DFT results

r²SCAN gives the Al2WO6 (11-20) surface in P-31m (film 9.5 angstroms in thickness) a calculated bandgap energy of 2.79 eV.
HSE gives MoAl4 in I4/m (remark: doubtful: it includes the strain energy of another functional's geometry) a ΔE_f of -0.25 eV per atom.
r²SCAN predicts that the MgHg2SSe2 (010) surface in Cmc21 (film 10.9 angstroms in thickness) has an EA of 4.55 eV.
WC predicts that the (100) surface of FeRh2Ge in I4/mmm (7.9 Å film) (remark: doubtful: it includes the strain energy of another functional's geometry) has an E_surf of 2.16 J/m2.
GGA-PBEsol predicts that a (100)-cut slab of Hf4Ru3Ir (approx. thickness: 11 Å, orientation: {110} (parent cubic basis)) has a calculated bandgap energy of 0.00 eV.
GGA-PBEsol predicts that Zr2TiIr2In3 in Amm2 has a DOS near E_F (about ±0.2 eV) of 0.396 states/eV per atom, a Hill shear modulus of 61.46 GPa, a VRH-averaged elastic modulus E of 161.0 GPa, a Poisson's ratio (Voigt–Reuss–Hill average) of 0.310, a longitudinal wave speed c_L in a polycrystal of 4.604 km s⁻¹ and a polycrystalline shear wave velocity of 2.415 km s⁻¹.
r²SCAN predicts that titanium-site lutetium (8-fold site) in Ti5Sn3 in P63/mcm (sublattice concentration 1/20) has a DOS near E_F (about ±0.4 eV) of 0.844 states/eV per atom.
r²SCAN predicts that a neutral tellurium vacancy (site 2 of 2) in a sheet of Pt3Se4Te2 (supercell size: 27 atoms) has a height difference Δz between the highest and lowest atoms of 2.890 Å, an average outward displacement of the defect's nearest neighbors of -0.016 Å and a maximum host-atom displacement of 0.097 Å.
SCAN+rVV10 gives selenium-site bismuth (site 3 of 4) in ordered InTe0.375Se0.5S0.125 in P3m1 (sublattice concentration 1/12) (remark: doubtful: it includes the strain energy of another functional's geometry) a substitution energy of 1.93 eV.
GGA-PBEsol gives a neutral N vacancy (site 3 of 6) in TaW3Mo2N6 in P3m1 (48-atom cell, from the pure elements) a formation energy E_f of 1.53 eV.
r²SCAN gives NiAlPb in F-43m a calculated bandgap energy of 0.00 eV.
r2SCAN+rVV10 gives omega-tungsten diboride a DOS near E_F (about ±0.4 eV) of 0.262 states/eV per atom.
HSE03 gives a (001)-cut slab of Ag4Cu5 (approx. thickness: 12 Å, orientation: {531} (parent cubic basis), substitution: Rh for outermost Ag) a workfunction of 4.45 eV.
HSE predicts that a neutral Pt vacancy in Ca2Pt2Ge in Fdd2 (30-atom cell, from the pure elements) (remark: doubtful: it includes the strain energy of another functional's geometry) has a formation energy E_f of 2.32 eV.
HSE12 gives CrTiZrN3 in I4mm a calculated bandgap energy of 0.00 eV.
GGA-PBEsol gives a (110)-cut slab of Ta4WRu (thickness ≈ 9 Å) a DOS near E_F (about ±0.2 eV) of 0.808 states/eV per atom.
r²SCAN gives the (10-10) surface of Ba2Pt4InSn in P-3m1 (8.0 Å film) (remark: doubtful) a DOS near E_F (about ±0.2 eV) of 0.358 states/eV per atom.
HSE gives a (100)-cut slab of ordered Mn2Ga0.5Al0.5 (thickness ≈ 8 Å, indexed as {110} in the underlying tetragonal cell, Si substituted for the outermost Al) a DOS near E_F (about ±0.2 eV) of 0.230 states/eV per atom, a spin polarization near the Fermi level of 9.38 % and a largest atomic spin magnetic moment of 3.819 Bohr magnetons.
r2SCAN+rVV10 predicts that Zr2ScRhCu2Al3 in Amm2 (remark: doubtful: the average over energy may be far from the value at the Fermi level itself, and can even change the other way) has a DOS near E_F (about ±0.4 eV) of 0.719 states/eV per atom.
r²SCAN predicts that oxygen-site phosphorus in delafossite YCuO2 in R-3m (sublattice concentration 1/26) has a lattice parameter a of 3.544 Å, a cell parameter along the c axis of 17.18 Å, a ⟨d_NN⟩ at the dopant site of 2.000 Å and a ΔV/V (per-atom volumes) of 1.695 %.
GGA-PBEsol gives a neutral native cesium interstitial in CsFeMo2O8 in P-3 (supercell size: 36 atoms) (remark: not the ground state; doubtful: the result may have an error that comes from the set-up or the analysis) a calculated max. energy gap near E_F of 0.944 eV.
LDA predicts that a neutral nitrogen vacancy in CsCdN3O6 in R3 (supercell size: 33 atoms) has a calculated energy of the lowest unoccupied state relative to the highest occupied state of 0.473 eV.
r²SCAN gives ThSi2-type yttrium disilicide a DOS near E_F (about ±0.4 eV) of 0.409 states/eV per atom.
GAM gives the Li2CaAg2P2 (10-11) surface in R-3m (film 10.9 angstroms in thickness) an EA of 3.11 eV.
r2SCAN+rVV10 gives cadmium-site thallium (next to 4 Se) in ordered Cd0.5Zn0.5Se0.75Te0.25 in Pm (12.5% Tl-doped) a total spin magnetic moment of the cell of 0.926 Bohr magnetons and a largest atomic spin magnetic moment of 0.177 Bohr magnetons.
MS-PBEl predicts that the MgPtSn (10-10) surface in P-62m (film 17.2 angstroms in thickness) (remark: doubtful: it includes the strain energy of another functional's geometry) has an E_surf of 1.23 J/m2.
r²SCAN gives germanium-site tantalum in Ge2N2O in Cm (sublattice concentration 1/12) (remark: doubtful) a largest atomic spin magnetic moment of 0.343 Bohr magnetons.
r²SCAN predicts that the (001) surface of YCu4P2 in P42/mnm (5.6 Å film) has a DOS near E_F (about ±0.2 eV) of 0.298 states/eV per atom.
r²SCAN predicts that tantalum-site germanium in TaVO5 in Pnma (sublattice concentration 1/4) has a substitution energy of 7.46 eV.
HSE predicts that Al substituting for Zn in CdHgZn2Te4 in Pmm2 (1 in 8) has a calculated max. energy gap near E_F of 1.181 eV and a calculated energy of the lowest unoccupied state relative to the highest occupied state of 0.000 eV.
r²SCAN gives the YZrP2 (10-10) surface in R-3m (film 5.5 angstroms in thickness) a mean nearest-neighbour (NN) spacing of 2.606 Å, a geometric slab thickness excluding atomic radii of 5.297 Å and a minimum distance between any two atoms of 2.527 Å.
GGA-PBEsol gives the EuFe2P2 (101) surface in I4/mmm (film 7.1 angstroms in thickness) a DOS near E_F (about ±0.2 eV) of 1.539 states/eV per atom, a spin polarization near the Fermi level of 30.97 % and a largest atomic spin magnetic moment of 6.665 Bohr magnetons.